Computed values

Fe$_{2}$MnNi$_{3}$ [No. 10] / PBEsol / min. Mn–1NN distance 2.463 Å / longest Mn–X distance (X = first-shell neighbor) 2.496 Å